First-principles data

r2SCAN+rVV10 run on Tl2BaGeBr6 (P21/c) finished: E_form = -1.3 eV atom⁻¹
r2SCAN run on MgPt7Sb2 (I4/mmm) finished: E_form = -0.5 eV atom⁻¹
r2SCAN run on Mg2Pd3 (P4/mmm) finished: E_form = -0.6 eV atom⁻¹
r2SCAN run on Rb2K3TlF6 (C2/m) finished: E_form = -2.7 eV atom⁻¹